Computed values

Within LDA, In3P2As (space group Pmm2, no. 25) (remark: doubtful: it includes the strain energy of another functional's geometry) is found to have a formation energy from the elements of -0.21 eV per atom.
As2S2Te (space group I41md) was studied in PET-OMat-S (machine-learned potential), where its formation energy from the elements equals 0.16 eV per atom.
Within SevenNet-l3i5 (machine-learned potential), PdCoNi6 (space group R-3m) is found to have a formation energy from the elements of 0.11 eV per atom.
Within LDA, Re2SSe3 (space group P3m1, no. 156) (remark: doubtful: it includes the strain energy of another functional's geometry) is found to have a formation energy from the elements of -0.22 eV per atom.
PbSi9 (space group C2, no. 5) was studied in PET-OMAD-S (machine-learned potential), where its formation energy from the elements equals 0.28 eV per atom.
Si5C3Ge2 (space group R3m, no. 160) was studied in PET-OMAD-S (machine-learned potential), where its formation energy from the elements equals 0.11 eV per atom.
Zr3TiO6Te2 (space group Pm, no. 6) was studied in PBEsol (remark: doubtful: it includes the strain energy of another functional's geometry), where its formation energy from the elements equals -2.56 eV per atom.
Within rev-vdW-DF2, Zr2TiN3 (space group P-3m1, no. 164) is found to have a formation energy from the elements of -1.99 eV per atom.